crystal  case  functional  remark  Δlog₁₀(uptake rate) at 400 °C (bare Si minus SiOCH)
bare Si(100), with buckled dimers (p(2×2)) versus methylated amorphous SiO2 (a model of SiOCH), with 2.8 Si-CH3 and 1.4 OH per nm²  initial uptake of B2H6 with no inhibitor, precursor at 10 Pa  transition-state theory on r2SCAN+rVV10 (no better than guessing on published processes)  this method missed its lab check on sticking probabilities; first steps on ideal surfaces, not a film's selectivity; one patch of a glass that a learned potential made; the slab may have a lower form; this approach missed its lab check on selectivity; uptake on bare Si may be too low  7.0